DFT results

compound & case & theory & remark & quadrupole coupling C_Q of ⁶⁷Zn [MHz] \\
\hline
In-Zn-O in the amorphous phase (In:Zn at. ratio 2:1) & Zn atom (bonded to 5 O at 1.99 to 2.20 Å), defect-free, quenched sample 7 & HSE06 on r2SCAN geometries & such values missed their lab check; a learned potential made the glass & -21.7 \\